tetragonal HfTiZr$_2$Ta$_4$Ge$_4$ (P4mm) by HSEsol => density of states within about 0.4 eV of the Fermi level 0.363 states/eV per atom
cubic hafnium dodecaboride (Fm$\bar{3}$m) by BEEF-vdW => density of states within about 0.4 eV of the Fermi level 0.099 states/eV per atom, shear modulus (Hill average) 206.3 GPa, Young's modulus (Hill average) 480.3 GPa, elastic constant C11 437.2 GPa, elastic constant C12 139.0 GPa, elastic constant C44 256.3 GPa
orthorhombic NbCo intermetallic (Pnma) by HISS => density of states within about 0.4 eV of the Fermi level 0.617 states/eV per atom, energy relative to the Pmma structure 20.34 meV/atom
orthorhombic CaCu$_2$O$_3$ (calcium copper oxide) (Pmmn), +1% biaxial strain in the (001) plane by r2SCAN+D3(BJ)-ATM => density of states within about 0.4 eV of the Fermi level 0.282 states/eV per atom, energy relative to the unstrained cell 1.559 meV/atom, mean in-plane stress, positive in tension 2.024 GPa
rhombohedral Pd$_3$Te$_8$ (palladium telluride) (R$\bar{3}$), +2.4% uniaxial strain along [0001], other dimensions held by rSCAN => density of states within about 0.4 eV of the Fermi level 0.525 states/eV per atom
HfSnTe4 (P-3m1, trigonal), pressurized to 8 GPa by DFT-LDA => density of states within about 0.4 eV of the Fermi level 0.416 states/eV per atom
trigonal Sc$_2$In$_3$YSb$_6$ (scandium indium yttrium antimonide) (P3m1) by SCAN => density of states within about 0.4 eV of the Fermi level 0.445 states/eV per atom
trigonal Mo$_2$V$_2$STe$_7$ (P3m1), +1% uniaxial strain along [0001] by rev-vdW-DF2 => density of states within about 0.4 eV of the Fermi level 0.499 states/eV per atom, spin polarisation near the Fermi level -9.20 %, largest spin moment on one atom 0.815 μB, energy relative to the unstrained cell 0.234 meV/atom, uniaxial stress, positive in tension 0.353 GPa
trigonal Pb$_5$SnS$_5$Te (P3m1), -1% biaxial strain in the (0001) plane by rev-vdW-DF2 => density of states within about 0.4 eV of the Fermi level 0.071 states/eV per atom, energy relative to the unstrained cell 1.290 meV/atom, mean in-plane stress, positive in tension -0.671 GPa
hexagonal titanium(III) nitride (P$\bar{6}$m2) by MS2 => density of states within about 0.4 eV of the Fermi level 0.478 states/eV per atom, spin polarisation near the Fermi level 34.07 %, largest spin moment on one atom 0.567 μB
tetragonal FeNi$_9$Cu$_2$ intermetallic (P4/mmm), -2.4% uniaxial strain along [001] by DFT (PBEsol) => density of states within about 0.4 eV of the Fermi level 1.180 states/eV per atom, spin polarisation near the Fermi level -49.00 %, largest spin moment on one atom 2.710 μB, energy relative to the unstrained cell 2.810 meV/atom, uniaxial stress, positive in tension -3.451 GPa
trigonal VSn$_3$Se$_8$ (vanadium tin selenide) (P$\bar{3}$m1), -2.25% biaxial strain in the (0001) plane, other dimensions held by DFT-LDA => density of states within about 0.4 eV of the Fermi level 0.335 states/eV per atom, spin polarisation near the Fermi level 55.79 %, largest spin moment on one atom 1.377 μB